Calculated properties

- a shorted capacitor of polar (Pca21) Hf0.5Zr0.5O2 (001) between O-ended RuO2(100) electrodes, 8 cation planes thick, ordered alloy, rutile RuO2 strained to fit the film, abrupt single-domain model, polarization counted from cubic fluorite, with 1/2 O removed for each outermost cation at its top interface, polarized away from the top interface, at the interface that the polarization points toward: r2SCAN+rVV10 (remark: not checked against measurements; the film reconstructed here) number of contacts per unit area between film Hf and electrode O atoms 5.0 per nm², minimum Hf(film)–O(electrode) interatomic distance d_min 2.01 Å, average Hf(film)–O(electrode) contact distance 2.08 Å, number of contacts per unit area between film Hf and electrode Ru atoms 7.6 per nm², minimum Hf(film)–Ru(electrode) interatomic distance d_min 2.69 Å, average Hf(film)–Ru(electrode) contact distance 3.32 Å